Simulation summary

Compound & Space group & Case & Functional & Energy given off on taking up O2 [eV per molecule] & Mass that the first step takes up as O2 [%] \\
\hline
Sc2Nb3Si3 & Amm2 & species: O2 & r²SCAN & 12.49 & 4.8 \\
inverse perovskite AlNSc$_{3}$ & - & species: O2 & r²SCAN & 12.27 & 18.2 \\
FeGaTa$_{4}$ & P4/mcc, no. 124 & species: O2 & r²SCAN & 8.74 & 2.0 \\
α-MgPd$_{3}$ & - & species: O2 & r²SCAN & 8.49 & 1.9 \\
Sc4ZnS2 & Cmcm & species: O2 & r²SCAN & 13.17 & 1.8 \\
CsNaSn & P$\bar{3}$m1, no. 164 & species: O2 & rev-vdW-DF2 & 7.87 & 2.9 \\